Computed values

Task: estimate the rVV10 result for a neutral Va_S center (site 2 of 4) in MnS₂ (Pm, #6) (24-atom cell) (remark: doubtful: the cells may differ in a second way, such as a distortion that only some of them made, so their differences needn't come from the stated change).
Answer: mean outward shift of the defect site's first shell of neighbours 0.381 Å and largest shift of a host atom 0.455 Å